## VPtIn (F-43m, no. 216)
PBE results
net magnetic moment: 0.00 μB per atom